Simulation summary

WAlO5 [C2/c, no. 15] | r2SCAN+U | magnetic moment 0.00 μB/atom
RhMnTe4 [P2/m, no. 10] | r²SCAN (remark: the magnetic order is undecided) | magnetic moment 0.61 μB/atom
BiAl4Sb3 [I-42m, no. 121] | HSE | calculated least direct gap 1.62 eV | calculated band gap with spin-orbit coupling 1.21 eV
CdCa4O5 [C2/m, no. 12], substitutional sodium impurity at the calcium site (NaCa) | r2SCAN, against HSE06's band edges | dopant acceptor level above the valence-band top 0.79 eV | defect's deepest level, from the nearer band edge 0.79 eV
ZrRb2Sb2Te6 [C2/m, no. 12], neutral antimony-site vacancy (VSb), at the Sb-rich extreme | r2SCAN+rVV10 | formation energy 2.08 eV
In2AgTiZr4 [I4/mcm, no. 140], (321) surface | r²SCAN | surface energy 1.54 J/m2
Lu2Mg3O6 [C2/m] | PBE0 | magnetic moment 0.00 μB/atom
Ga2Ti3N2 [P-3m1, no. 164], (01-14) surface | r²SCAN | work function 3.70 eV
CaCu5-type Ni5La, (11-20) surface | r²SCAN | work function 3.74 eV [measured: Ni5La (phase not stated): work function 3.47 eV (1200 to 1450 K, thermionic, at maximum emission current, thermionic emission)]
GaRu2Dy2Si3 [P2_1/m, no. 11] | r²SCAN | density 7.87 g/cm³ | energy above competing phases 23 meV/atom | states at Fermi level 0.32 per eV per atom
wurtzite CdTe, substitutional antimony impurity at the tellurium site (SbTe) | the study of a defect (r2SCAN, against HSE06's band edges, with one trapped carrier's self-interaction removed) | defect's formation energy in mid-gap, under the growth that favours it 0.61 eV
KLiCa2Mg2Mn2V2P6O24 [P1, no. 1] | r2SCAN+U (remark: the magnetic order is undecided) | magnetic moment 0.10 μB/atom
Al2Fe4WTi [R3m, no. 160] | r²SCAN | volume 13.1 Å³/atom
Ta7Sc2KC9 [P4/mmm, no. 123] | r²SCAN | formation energy -0.57 eV/atom
ZrSc7Ca4O16 [Pmc2_1, no. 26], (010) surface | r²SCAN | surface energy 0.99 J/m2
CdNa2 [P6_3/mmc, no. 194], (20-21) surface | r2SCAN+rVV10 | surface energy 0.23 J/m2
Sr2B2O5 [P-1] | r²SCAN | density 3.64 g/cm³ | energy above competing phases 12 meV/atom | cohesive energy 6.37 eV/atom
SnZnAg2Te2S2 [Fmm2, no. 42] | r2SCAN+rVV10 | formation energy -0.30 eV/atom
Ta6CN2 [P-31m, no. 162], (11-21) surface | GGA-PBEsol | work function 4.34 eV
Hf3MnSe7 [P-3, no. 147] | r2SCAN+U | largest atomic moment 4.52 μB | magnetisation 0.00 T | lead of parallel spins over the best other order -42 meV per magnetic atom
CaSi2O5 [Pnma], (100) surface | r2SCAN+rVV10 | semilocal electron affinity 0.94 eV | semilocal ionisation energy 6.20 eV
Ca3TeO6 [P-31c, no. 163] | G₀W₀@r2SCAN | calculated band gap by G0W0 6.09 eV
Ni5TiTe2 [I4/mmm, no. 139] | r²SCAN | formation energy -0.34 eV/atom
ZnCdBi2O4Cl2 [Pm, no. 6] | r2SCAN+D4 | magnetic moment 0.00 μB/atom